1. B2 PdAl in Pm$\bar{3}$m: RPBE (remark: not checked against measurements) ballistic-limit conductance per cross-sectional area, current crossing the (001) plane 0.890 ×10¹⁵ S/m², ballistic-limit conductance per cross-sectional area, current crossing the (110) plane 0.903 ×10¹⁵ S/m², ballistic-limit conductance per cross-sectional area, current crossing the (111) plane 0.935 ×10¹⁵ S/m², mean ballistic G/A, averaged over all planes 0.906 ×10¹⁵ S/m²
2. gas-phase oxidative addition of SiH$_4$ to Ni(PF$_3$)$_3$ to form NiH(SiH$_3$)(PF$_3$)$_3$: ωB97M-V//ωB97X-D3(BJ) (remark: this method missed its lab check on activation energies; part of the path wasn't followed, so the barrier may be higher) transition-state enthalpy at 298 K (relative to the separated reactants, triplet path) 180.5 kJ/mol
3. rutile-structured TiO$_2$ with Ti-site Sn substitution (1 in 8 f.u.), (101) film coherently strained to IrO$_2$, space group P$\bar{1}$, ideal rutile axes, single domain, T = 0 K, constant strain: DFT (PBEsol) (remark: the same calculation in r2SCAN+rVV10 missed its lab check; for one orientation of the dopants; undoped rutile TiO2 comes out much too soft) ⟨ε$_s$⟩ 245, static out-of-plane permittivity 251, static dielectric constant along a 311, static κ along the b axis 198, static dielectric constant along c 225
4. non-crystalline In–Ga–Zn oxide with [In]:[Ga]:[Zn] = 10:1:1, O atom (bonded to 3 In; 2.90 Å from the defect) at an O vacancy holding one H (charge -1; as H on metal; the missing O was bonded to 3 In; nearest metals Ga at 1.6 Å, In at 2.1 Å, In at 2.1 Å, In at 2.2 Å and In at 3.9 Å): LAK on r2SCAN geometries (remark: such values missed their lab check; a learned potential made the glass; it may ionize in a larger cell; metals trap two of the electrons, and in HSE06 such forms are almost never as stable as charge +1) nuclear quadrupole coupling constant C_Q of ¹⁷O 3.98 MHz
5. Si–C bond-breaking reaction of Si(OH)F$_2$-CH$_2$SiH$_3$ (a cluster modeling SiC or SiCO) with HF$_2$⁻ in water, explicit solvation by 3 further H2O, 1 mol dm⁻³ etchant, by an associative mechanism: r2SCAN-D4/SMD//B3LYP-D4 (remark: this method missed its lab check) relative Gibbs energy of intermediate 3 (adduct, 25 °C, separated reactants = 0) 5.6 kJ/mol, Gibbs energy of the fourth transition state relative to the separated reactants (Si-C breaks and H transfer, 25 °C) 93.7 kJ/mol, free energy of the product complex with respect to the isolated reactants at 25 °C -102.8 kJ/mol
6. bare W(110) slab, Cl atom (in C10H9ClHf; bonded to Hf, and to 2 W of the surface) of reacted HfCp2Cl2 (split into C10H9ClHf (on W), H (on W) and Cl (on W)), adsorbed at a surface density of 0.88 × 10¹⁴ per cm²: PBEsol ΔSCF on r2SCAN+rVV10 geometries (remark: its lab check passed, but had no case like this; other products may be lower) E$_B$(Cl 2p3/2) (E$_F$ = 0, calibrated to one experimental line) 199.49 eV
7. O$_3$* → O$_2$* + O* on Ir(211): RPBE//rev-vdW-DF2 (remark: not checked against measurements; a stray imaginary mode, so a lower structure may lie near) reaction energy at infinite separation of the adsorbed species -2.81 eV
8. Ir/1H-MoS$_2$ free-standing monolayer with two adjacent top-face S monovacancies (one Ir atom), as adsorbed, incident from above: r2SCAN+rVV10 QTAIM charge of Ir -0.27 e, Ir magnetic moment (Hirshfeld) 0.69 μ_B, spin moment of the whole cell (N↑ − N↓) 1 μ_B, nearest-neighbor Ir–Mo distance 2.44 Å, nearest-neighbor Ir–S distance 2.55 Å
9. gas-phase reaction TaCl4(NEt2) → TaHCl4 + EtN=CHMe: PBE0-D3(BJ) (remark: not checked against measurements; the saddle lies below the separated products) enthalpy of activation at 298 K (one step) 180.5 kJ/mol, single-step entropy of the transition state relative to the reactants at 298 K and 1 bar -6 J/(mol K)
10. Ru_Hf in free-standing monolayer 1T-HfS$_2$: dielectric-dependent range-separated hybrid r2SCAN (remark: such values missed their lab check) transition level ε(0/1+) measured from the VBM 0.58 eV, transition level ε(0/1+) measured down from the CBM 2.48 eV, charge-state transition energy E(+1/0) on the absolute vacuum scale -6.92 eV, transition level ε(1-/0) measured from the VBM 1.38 eV, transition level ε(1-/0) measured down from the CBM 1.68 eV, charge-state transition energy E(0/-1) on the absolute vacuum scale -6.12 eV
11. gas-phase reaction Y(nPr)3 → Y(nPr)2 + nPr: a collision-limit estimate on ωB97M(2)//PBE0-D3(BJ) (remark: not checked against measurements) common logarithm of an upper bound on the high-pressure-limit rate constant in s⁻¹ at 200 °C -9.9, common logarithm of an upper bound on the high-pressure-limit rate constant in s⁻¹ at 300 °C -4.6, common logarithm of an upper bound on the high-pressure-limit rate constant in s⁻¹ at 400 °C -0.9
12. alpha-quartz SiO$_2$ in P3$_2$21, pair made of substitutional arsenic on the silicon site and substitutional nitrogen on the oxygen site, charge +1, spin 1/2, about C1 symmetry, nucleus: O with 2 Si at 1.60 to 1.63 Å, 2.76 Å from the atom with the most spin: DD-PBE0 on HSE06 geometries ¹⁷O hyperfine coupling (A$_{xx}$ + A$_{yy}$ + A$_{zz}$)/3 -0.34 MHz, A$_{dip}$(¹⁷O) (A∥ = A$_{iso}$ + 2A_dip) -1.68 MHz, ¹⁷O quadrupole coupling constant -5.33 MHz, N↑ − N↓ in the atom's Voronoi cell 0.007 electrons